Calculated properties

| formula | functional | remark | refractive index | birefringence Δn |
|---|---|---|---|---|
| trirutile cobalt(II) tantalate | BLYP | of the electrons alone, at long wavelengths | 2.56 | 0.0812 |